Crystal	Symmetry	Case	Method	Remark	Result
(100)-cut slab of B1-MgO (Fm-3m) with 7 cationic layers and vacuum on both sides	-	3×3 cell with bare faces: 1 Sr substituted for Mg, 79 Å² cell, dopant layer = 2nd cation layer from the surface	PBEsol on r2SCAN+rVV10 geometries	not checked against measurements	solution energy (taking up rock-salt SrO and giving off rock-salt MgO) 2.500 eV per Sr; vacuum-level step change ΔΔE_vac (doped minus undoped, dopant side minus opposite side) 0.04 eV
SiMe3(NMe2) adsorbed on diamond(111), with one H on each top C atom	-	molecular adsorption, coverage 1.14 nm⁻²	r2SCAN+rVV10	not checked against measurements	adsorption energy E_ads (negative = exothermic) -0.51 eV
surface reaction Rh(CH2CHCH2)(CO)2_ads → Rh(CH2CHCH)(CO)2_ads + H_ads on Rh(211) with 7.5 × 10¹⁴ cm⁻² of preadsorbed NH	-	cell cross-section 1.07 nm^2	harmonic transition-state theory on RPBE//rev-vdW-DF2	the layer rearranges into a higher form than its reference, and a lower one may exist; may be too fast, as any rise to the separated fragments isn't counted	log₁₀ of the forward rate constant k_f (s⁻¹) at 200 °C 1.1; log₁₀ of the forward rate constant k_f (s⁻¹) at 300 °C 3.1; log₁₀ of the forward rate constant k_f (s⁻¹) at 400 °C 4.5; log10 γ (reaction probability per gas-phase collision with the surface, no blocking by the layer, 300 °C) -17.0
a (001) superlattice of perovskite BaTiO3 and BaSnO3	-	1 and 1 cation planes in turn, stress-free, space group Amm2, pseudocubic axes a ≤ b, single domain at 0 K and fixed strain	PBEsol	the same calculation in r2SCAN+rVV10 missed its lab check	dielectric constant κ normal to the layers, averaged over the field range ±1 MV/cm 29.0; electric-field-induced polarisation along the stacking direction at 1 MV/cm 2.48 μC/cm²; stored energy density at an out-of-plane field of 1 MV/cm 1.23 J/cm³
RhAl	Pm-3m	Mn on Al's site	r2SCAN	not checked against measurements	heat of solution of manganese (references: bulk Mn and bulk Al) 0.92 eV
non-crystalline Ga-Zn oxide of metal composition Ga:Zn = 5:1	-	12 O atoms (those within 4 Å of the defect) at an O vacancy (charge 0; the missing O was bonded to 2 Ga and 1 Zn; nearest metals Ga at 1.3 Å, Zn at 1.8 Å, Ga at 2.4 Å, Ga at 2.9 Å and Zn at 3.5 Å)	r2SCAN	not checked against measurements; a learned potential made the glass	mean initial-state O 1s core-level shift (CLS) in binding energy vs. the same atoms without the defect 0.06 eV
rearranged form of bare monoclinic HfO2(001), then modified (O replaced by S: 2.8 per nm²)	-	recoil ejection of S from the surface, kick along the outward normal to the S atom, which has 2 S-Hf bonds to the surface and is outermost, 1.06 nm² cell at 0 K	r2SCAN	not checked against measurements	frozen-geometry removal energy E_rem of neutral S 7.90 eV
non-crystalline In-Ga oxide of metal composition In:Ga = 1:2	-	Ga atom (bonded to 5 O; 3.85 Å from the defect) at an O vacancy with one H 4.3 Å away (charge +1; as H on metal; the missing O was bonded to 1 In and 2 Ga; the metals nearest to the vacant site are Ga at 1.9 Å, In at 2.0 Å, Ga at 2.3 Å, In at 2.9 Å and Ga at 3.5 Å)	r2SCAN	such values missed their lab check; a learned potential made the glass	gallium-71 quadrupolar coupling C_Q -17.1 MHz; quadrupolar asymmetry parameter η_Q 0.54
otherwise uncovered (110) surface of GaAs	-	reaction C(CH3)3* → H* + CH2C(CH3)2(g) (β-hydride elimination; the group's β H atom goes to the Ga atom that bore the alkyl) at two bonded surface atoms (Ga-C(CH3)3 and bare As), periodic surface cell, 1.35 nm²	r2SCAN+rVV10	not checked against measurements; the surface rearranged as it relaxed	ΔE to the non-interacting products (reaction energy) 1.12 eV; reaction energy ΔE before by-product desorption, products adsorbed 0.77 eV; energy needed to release the adsorbed product into the gas phase 0.35 eV
aqueous cleavage of the Sc-O bond of Sc(OH)2(H2O)-OSi(OH)3 (a cluster model of a silicate of Sc) by acid hydrolysis with H3O⁺	-	reactants plus 3 explicit H2O, etchant conc. 1 M, hydrolysis route	LC-ωPBE-D3(BJ)/SMD//B3LYP-D4	this method missed its lab check; includes the metal's uptake of water; the metal may hold too few waters; forms with a further bridge, which can be much lower, were left out	complexation free energy at 25 °C (reactant complex minus separated reactants) -71.1 kJ/mol; Gibbs energy of activation Δ‡G from separated reactants (scandium–oxygen bond cleavage, T = 25 °C) -17.2 kJ/mol; Gibbs free energy of the product complex relative to the separated reactants at 25 °C -56.6 kJ/mol
Ru	No. 194	ordered substitutional alloy with Sb occupying 1/16 of the Ru sites, neutral Ru15Sb supercell, space group P-6m2, uniaxial tension along [0001], all other stress components relaxed	PBEsol	-	true stress at 12.5% tensile strain 35.4 GPa; true stress at 15% tensile strain 33.8 GPa
alpha-cristobalite SiO2 (101) surface carrying 4.9 × 10¹⁴ single silanols/cm²	-	band of the O-H stretch of OH bonded to Hf (the lower in wavenumber of 2 such; one mode per cell) at the reacting site after the step Hf-O-H* + SiH(NMe2)3 → Hf-O-SiH(NMe2)2* + HNMe2 (earlier: HfCl4 binds at O-H and loses Cl as HCl, then H2O replaces the grafted group's Cl with OH, releasing HCl (three times)), supercell cross-section 1.6 nm²	rev-vdW-DF2	the product may have lower forms	mean length of the bonds involved in the stretch 0.972 Å
rutile GeO2	-	cobalt on the germanium site, charge -2, spin 3/2, about D2h symmetry, nucleus: O with 3 Ge at 1.87 to 1.90 Å, 4.46 Å from the atom with the most spin, mean of 8 alike	r2SCAN on HSE06 geometries	-	nuclear quadrupole coupling constant of ¹⁷O 7.90 MHz; spin-up minus spin-down electron count in the atom's Voronoi cell 0.002 electrons
an extra Ti atom in amorphous W50Si20N30	-	relaxed from the largest voids, mean over sites	r2SCAN	not checked against measurements; a learned potential made the glass; the glass settled further at some sites	solution energy referenced to bulk Ti -1.42 eV
Si(111) slab with H atoms on the remaining surface sites	-	band of the Si-H stretch of SiH bonded to three Si (one mode per cell) at the reacting site after the step Si2H6(g) → Si2H5* + H* (at two neighbouring top atoms (bare Si and bare Si)), supercell cross-section 1.2 nm²	rev-vdW-DF2	the product may have lower forms	mean length of the bonds involved in the stretch 1.509 Å
ferroelectric o-phase (Pca21) ZrO2 (001) layer between two grounded Mo (110) contacts	-	8 cation planes thick, bcc Mo strained to fit the film, abrupt single-domain model, polarization counted from cubic fluorite, with 1/2 O added for each outermost cation at its top interface	r2SCAN+rVV10	not checked against measurements	difference in electron barrier height averaged over both contacts (upward minus downward polarisation) 0.02 eV; E_up − E_down per unit area -0.15 J/m²; first-order estimate of the voltage applied to the top electrode for equal stability of both polarities 0.14 V
gas-phase dissociative electron attachment e⁻ + Se(OH)(OtBu) → Se(OtBu) + OH⁻	-	-	B2GP-PLYP-D3(BJ)//ωB97X-D3(BJ)	not checked against measurements	0 K thermochemical threshold energy 1.05 eV
Mn_Al defect at the Σ9 (221)[1-10] symmetric tilt GB in CsCl-type RuAl	-	3.75 at/nm² of solute	r2SCAN	the solute's site lies off the boundary plane	closest Mn-Ru approach 2.54 Å; closest Mn-Al approach 2.71 Å; Bader charge of the Mn solute 0.69 e; Δδ_n (normal expansion, relative to clean GB) 0.01 Å; magnetic moment at the Mn solute site 3.35 Bohr magnetons
the aqueous cleavage of the Si-N bond of SiF3-NHSiF3 (a cluster model of silicon nitride) by water	-	3 further explicit waters, in pure water, associative path	ωB97M-V/SMD//B3LYP-D4	this method missed its lab check; ωB97M-V's Si-N barriers are far below those from measured etch rates	overall free-energy barrier ΔG‡ (25 °C, largest climb from the reactants or any earlier minimum) 35.0 kJ/mol; base-10 logarithm of the per-bond Eyring rate (s⁻¹) in neat water at 25 °C 6.7
an In vacancy near the interface of HfO2 on In-terminated InAs(001)	-	0.2 Å into the InAs from interface 2, the lower cation-terminated (001) face of InAs against HfO2, at a site bonded to 2 As + 3 O	HSE06	one site in one model; the defect moves or rebonds away from this site; this method missed its lab check	a_iso (75As, atom with the most spin, q = -2) 994.6 MHz
gaseous SiMe(OMe)2	-	name: dimethoxo(methyl)silicon	G0W0@ωB97X-D3(BJ)//ωB97X-D3(BJ)	not checked against measurements	IE of occupied level 7, numbered from the top with degenerate levels merged 12.2 eV; IE of occupied level 8, numbered from the top with degenerate levels merged 12.4 eV; IE of occupied level 9, numbered from the top with degenerate levels merged 12.8 eV; IE of occupied level 10, numbered from the top with degenerate levels merged 14.1 eV; IE of occupied level 11, numbered from the top with degenerate levels merged 14.3 eV; IE of occupied level 12, numbered from the top with degenerate levels merged 15.4 eV
reaction Ti(N(CH3)2)3(Cp)* → Ti(cyclo[CCHCHCHCH])(N(CH3)2)3* + H* on Si-terminated C54-TiSi2(111) precovered with 8.8 Cl per nm²	-	cell cross-section 1.82 nm^2	r2SCAN+rVV10//rev-vdW-DF2	the same calculation in rev-vdW-DF2 missed its lab check on clean surfaces' barriers; the surface itself rearranges; counts from the reactant's rearranged layer; the top may be too high, as its layer is in a higher form than the reactant's; may include a further rebuilding of the surface	apparent activation barrier, referenced to the gas-phase reactant 2.14 eV
adsorbed Sn monomer on the clean (001) surface of beta-Mo2N	-	-	transition-state theory on RPBE with rev-vdW-DF2's prefactor	the same calculation in r2SCAN+rVV10 missed its lab check on barriers	single-path hopping rate in the most favourable direction at 25 °C 0.0011 s⁻¹; single-path hopping rate in the most favourable direction at 100 °C 1.4 s⁻¹; single-path hopping rate in the most favourable direction at 250 °C 4800 s⁻¹; single-path hopping rate in the most favourable direction at 400 °C 440000 s⁻¹
cubic Y2O3	-	calcium on the yttrium site complexed with silicon on the yttrium site, charge -1, spin 1/2, on the Y site with 6 O at a mean 2.28 Å and the Y site with 6 O at a mean 2.28 Å, about C1 symmetry, nucleus: Ca with 6 O at 2.27 to 2.71 Å, part of the defect, 6.62 Å from the atom with the most spin	r2SCAN on HSE06 geometries	this charge is never the stable one	⁴³Ca quadrupolar coupling constant C_Q 3.96 MHz; spin-up minus spin-down electron count in the atom's Voronoi cell 0.000 electrons
CCCHCCF2 adsorbed on θ-CuAl2(101) (Al/Cu-terminated)	-	-	rev-vdW-DF2	this method missed its lab check	formation energy (gas-phase references: CH4, HF, H2) 8.56 eV
reaction Ni(CH2CHCH2)(Cp)* + H* → Ni(Cp)* + CH3CHCH2* on Ni/Si-terminated NiSi(111) precovered with 2.6 H per nm²	-	cell cross-section 1.16 nm^2	harmonic transition-state theory on rev-vdW-DF2	this method missed its lab check on clean surfaces' barriers; the layer rearranges into a higher form than its reference, and a lower one may exist; the path may rise further; only an estimate, as no saddle converged; may be too fast, as any rise to the separated fragments isn't counted	log₁₀(k_1/s⁻¹), forward step, per site with θ = 1 for each adsorbed reactant, T = 200 °C 5.9; log₁₀(k_1/s⁻¹), forward step, per site with θ = 1 for each adsorbed reactant, T = 300 °C 7.0; log₁₀(k_1/s⁻¹), forward step, per site with θ = 1 for each adsorbed reactant, T = 400 °C 7.8
bare Ta(110) surface	-	Al atom (in C2H5Al; bonded to 2 C, and to 3 Ta of the surface) of reacted AlMe2Cl (split into C2H5Al (on Ta), H (on Ta) and Cl (on Ta)), coverage = 0.81/nm2	RPBE ΔSCF on r2SCAN+rVV10 geometries	its lab check passed, but had no case like this; its calibration, in a metal, may not carry over; other products may be lower	Al 2p3/2 binding energy (referenced to the Fermi level, calibrated to one measured line) 72.51 eV
4H-SiC	-	titanium on the silicon site complexed with interstitial carbon, 4H polytype, charge -1, spin 1/2, on the quasi-cubic site of Si, about Cs symmetry, nucleus: C with 1 C at 1.38 Å, 2 Si at 1.80 to 1.81 Å and 1 Ti at 2.08 Å, 1.38 Å from the atom with the most spin	r2SCAN on HSE06 geometries	in a test radical the isotropic part was over 25% off the all-electron value	isotropic HFCC for ¹³C -8.15 MHz; axial component b of the carbon-13 hyperfine tensor (A∥ = a + 2b) 7.42 MHz
Ge(111), with one H on each top Ge atom	-	etch step (*Ge)GeHF2 + HCl(g) → *GeH + GeHClF2(g) (HCl breaking the last Ge-Ge back bond), 1.25 nm² cell	HSE06-D3(BJ)//r2SCAN+rVV10	not checked against measurements	E_ads = E(surface + reactant) − E(surface) − E(reactant) -0.29 eV; E(separated products) − E(separated reactants) 0.12 eV; adsorbed product complex energy with respect to the isolated reactants -0.13 eV; energy required to desorb the volatile reaction product 0.25 eV
non-crystalline In-Zn oxide of metal composition In:Zn = 2:1	-	O atom (neighbours Zn at 1.90 Å (which has 4 O), In at 2.05 Å (5 O), In at 2.13 Å (5 O), Zn at 2.46 Å (5 O)), non-defective cell, melt-quench realization 8, spectrum broadened by 1 eV, photon energies calibrated using the experimental ZnO peak	r2SCAN with half a core hole	such values missed their lab check; a learned potential made the glass	O K-edge absorption onset at a cross section of 0.25 Mb 531.31 eV; absorption-weighted mean photon energy ⟨E⟩ at the O K edge from 528 to 548 eV 538.57 eV; position of the 1st of 2 absorption peaks at the O K edge 534.5 eV; E_peak (O K-edge XAS, 2nd of 2 peaks) 536.1 eV
tungstenite (WS2)	No. 194	molybdenum on the tungsten site complexed with hydrogen at an interstitial site, 2H polytype, at the measured lattice, charge -1, Cs symmetry, atom: the defect's H, with 1 S as neighbours	r2SCAN	-	Einstein frequency along the stiffest axis (all other atoms fixed) 1690 1/cm; ν̃_E (intermediate-stiffness axis, all other atoms fixed) 821 1/cm; Einstein-oscillator wavenumber ν̃_E for one atom vibrating along its axis of smallest force constant in an otherwise rigid lattice 718 1/cm
polar orthorhombic (Pca21) HfO2 with Al on 3.12% of the cation sites, Y on 3.12% of the cation sites and compensating vacancies on 1.56% of the O sites	-	stress-free, one quasi-random Hf30AlYO63 cell, single domain, axis 1 the long one and 3 along the polarization as counted from fluorite	PBEsol	not checked against measurements	piezoelectric constant e33 -1.37 C/m2; piezoelectric constant e31 -1.67 C/m2; piezoelectric constant e32 -1.38 C/m2; piezoelectric constant e15 -0.22 C/m2; piezoelectric constant e24 0.70 C/m2